First-principles data

## pyrochlore Bi$_{2}$Sn$_{2}$O$_{7}$ (space group Fd$\bar{3}$m, #227), +2% uniaxial strain along [001], other dimensions held
PBE results
remark: doubtful
direction-averaged hole mass m$_{h}$ (harmonic mean): 3.522 m_e

## CdZnW2O8 (space group P2)
PBE results
remark: doubtful
direction-averaged hole mass m$_{h}$ (harmonic mean): 1.211 m_e